Calculated properties

AgH4C2N3Se2 (P21/c) by r2SCAN+D3(BJ) → wavenumber of the lowest-lying optical phonon at the Brillouin zone centre (negative if imaginary) 21.41 1/cm, ε∞ (isotropic average) 3.896, static refractive index n(0) averaged over directions 1.974
TiMg₂SiN₄ (Pmn2₁) by SevenNet-l3i5 (machine-learned potential) → ΔEf -1.23 eV atom⁻¹